Crystal & Symmetry & Case & Theory & Result \\
\hline
Sr2Pd3CuZn4 & P-4m2 & - & PET-MAD-S 1.6 (machine-learned potential) & E$_{form}$ -0.50 eV per atom \\
Ag2In2SeTe3 & C2 & Bi substituting for Te (site 1 of 2), 1 in 12 & r²SCAN+D4 & calculated ε(lowest unoccupied) − ε(highest occupied) 0.193 eV \\